formula  symmetry  system  functional  remark  result
Tl₂PtCl₆  Fm-3m, no. 225  -  DFT (LDA)  -  theoretical electronic band gap 1.41 eV
BaSr₃O₄  Pm-3m, no. 221  (001) biaxial strain, ε = +2%  DFT-PBEsol  -  mean atomic volume 18.5 Å³/atom
Au₂CdSiSe₄  I-42m, no. 121  -  DFT-PBEsol  -  mean atomic volume 24.8 Å³/atom
Cu₂TiS₃  C2/m, no. 12  -  PET-OMAD-S (machine-learned potential)  -  wavenumber of the lowest-lying optical phonon at the Brillouin zone centre (negative if imaginary) 51.27 cm⁻¹
ZnIn2SnP4  I-42m  -  HSE12s  -  hole eff. mass (directional harmonic avg.) 0.201 m_0
Hf2N2O  I4/mmm  -  DFT-r2SCAN  doubtful: two programs disagree under PBEsol  c-axis length 10.82 angstrom
InGaZnO₄  R3m, no. 160  at 10 gigapascals  DFT-r2SCAN  -  mean atomic volume 11.1 Å³/atom
ZrTiZn₄  F-43m, no. 216  (001) biaxial strain, ε = +2.25%  BEEF-vdW  -  net magnetic moment μ 0.40 μB per atom
PdRuF6  R-3  +0.5% biaxial strain in the (0001) plane  SevenNet-0 (machine-learned potential)  -  energy relative to the unstrained structure 0.029 meV per atom; average in-plane normal stress (+ tensile, − compressive) 0.058 GPa
W₂MoGeC₄  P3m1, no. 156  -  r2SCAN+rVV10  -  density of electronic states g(E) within roughly 0.2 eV on either side of the Fermi level 0.480 states/eV per atom
TiMoGe  I4/mmm, no. 139  -  DFT-HSE06  -  density of electronic states g(E) within roughly 0.2 eV on either side of the Fermi level 0.507 states/eV per atom
InGa₄As₅  Imm2, no. 44  -  PET-MAD-S 1.6 (machine-learned potential)  -  GH 36.97 GPa; Young's modulus (Voigt–Reuss–Hill average) 92.11 GPa; νH 0.246; Vickers hardness HV from an empirical formula 5.582 GPa; longitudinal acoustic velocity (polycrystalline average) 4.532 km s⁻¹; transverse acoustic velocity vT in polycrystalline form 2.631 km s⁻¹
In₂Ga₄AlN₇  Imm2, no. 44  -  GFN1-xTB (tight binding)  -  mean atomic volume 13.9 Å³/atom
Cr₄NiGaS₈  F-43m, no. 216  -  DFT-PBEsol  without LO-TO splitting  highest phonon wavenumber at q = 0 (without LO–TO splitting) 411 cm⁻¹
Mo₃Co  Pm-3n, no. 223  -  DFT-r2SCAN  -  mean atomic volume 14.5 Å³/atom
LaPdGaAl₂  Imm2, no. 44  -  MACE-MPA-0 (machine-learned potential)  -  K0 79 GPa
hcp Ni  -  [1-100]–[11-20] shear strain: +1.5%  DFT-r2SCAN  without LO-TO splitting  highest phonon wavenumber at q = 0 (without LO–TO splitting) 290 cm⁻¹
TaAlRu₃  Cmcm, no. 63  -  DFT-PBEsol  -  density of electronic states g(E) within roughly 0.2 eV on either side of the Fermi level 0.649 states/eV per atom
ZrTiVS6  P3m1  -  PBEsol+SOC  -  net magnetic moment μ 0.11 μB per atom
VCo3Se4  P-43m  -  rMGGAC  -  theoretical electronic band gap 0.00 eV
Ti₃Cu  Pm-3n, no. 223  -  PET-OMAD-S (machine-learned potential)  -  K0 113 GPa
BaLaTe2  R-3m  -1% biaxial strain in the (0001) plane  DFT-r2SCAN  -  wavenumber of the lowest-lying optical phonon at the Brillouin zone centre (negative if imaginary) 83.30 cm⁻¹
NbO-type MoN  -  -  DFT-PBEsol  -  electron-phonon interaction constant lambda 0.609; mean free path of electrons at room temperature 7.138 nm
AuZn₂AlTe₄  I-42m, no. 121  -  DFT-PBEsol  -  wavenumber of the lowest-lying optical phonon at the Brillouin zone centre (negative if imaginary) 34.93 cm⁻¹